Computed values

## Ta5W3 (P4/mmm, no. 123), Zr-for-Ta substitution (Zr_{Ta}) (site 3 of 3), 1 out of 20
BEEF-vdW results
density of states within about 0.4 eV of the Fermi energy: 0.989 states/eV per atom